First-principles data

We ran HSE06+BSE on BaCaY4O8 (F-43m) and found that its refractive index at 589 nm including excitonic effects is 2.008.
When cubic LaAlO3 (Pm-3m) is calculated with HSE06+BSE, the refractive index at 589 nm including excitonic effects is 2.156. Experimentally, LaAlO3 (phase not stated) has a refractive index of 4.98 (at 299792 nm, at 1 THz).